Zn₂CuLaSi (space group Imm2), at the lattice parameters of LaAuZn₂Si by DFT (r2SCAN) -> near-Fermi-level density of states (DOS, window half-width ≈ 0.2 eV) 0.368 states/eV per atom